{"compound": "CuPd₂Al", "space_group": "P4/mmm", "method": "HSE06", "bulk modulus B [GPa]": 162}
{"compound": "Sn₃TiS₆Se₂", "space_group": "C2", "method": "PET-OMat-S (machine-learned potential)", "min. optical phonon freq. at Γ (imag. as negative) [cm-1]": 48.73}